DFT results

1. NaTbS2(11-20) surface in R-3m, no. 166, 4.0 Å thick film: r²SCAN specific surface energy 0.78 J/m^2
2. Hf3O in P6322, (11-20) surface, 13.8 Å film: MACE-MPA-0 (machine-learned potential) specific surface energy 2.14 J/m^2
3. CsLaTe2 in R3m, (11-20) surface, 4.7 Å film: HSE06 specific surface energy 0.29 J/m^2
4. ScAuIn(11-20) surface in P-6m2, no. 187, 9.3 Å thick film: LDA (remark: doubtful: it includes the strain energy of another functional's geometry) specific surface energy 1.56 J/m^2
5. Fr2ScInCl6 in Fm-3m, (110) surface, 15.4 Å film: PBEsol specific surface energy 0.12 J/m^2
6. Sc4InGaN2(11-20) surface in P-6m2, no. 187, 6.4 Å thick film: r²SCAN specific surface energy 1.48 J/m^2
7. Fe3Pt(100) surface in I4/mmm, no. 139, 7.3 Å thick film: r²SCAN specific surface energy 2.29 J/m^2
8. BaCa2Sn(001) surface in Cmcm, no. 63, 18.0 Å thick film: rev-vdW-DF2 (remark: doubtful: it includes the strain energy of another functional's geometry) specific surface energy 0.65 J/m^2
9. YTaO4 in Pmn21, (100) surface, 10.6 Å film: r²SCAN (remark: doubtful: the cells may differ in a second way, such as a distortion that only some of them made, so their differences needn't come from the stated change) specific surface energy 0.82 J/m^2
10. LaScPd2(110) surface in P4/mmm, no. 123, 9.5 Å thick film: HSE06 (remark: doubtful: it includes the strain energy of another functional's geometry) specific surface energy 0.84 J/m^2
11. Mg4In3Ga(110) surface in P4/mmm, no. 123, 11.3 Å thick film: r2SCAN+rVV10 specific surface energy 0.82 J/m^2
12. Fe3Ni4(010) surface in Immm, no. 71, 8.8 Å thick film: PET-OMat-S (machine-learned potential) specific surface energy 2.51 J/m^2